Computed values

MoReS2Te2 (space group Imm2), (110) surface, 15.0 Å film | PET-OMat-S (machine-learned potential) | surface energy σ 0.55 J/m2